At the RPBE level, Sn at the Σ7 (21-30)[0001] symmetric tilt grain boundary in hcp Ru (1.64 solute atoms per nm²) (remark: the same calculation in r2SCAN missed its lab check) shows a most negative segregation energy among the sites, from the most stable site in bulk Ru (negative = attractive) of -1.50 eV.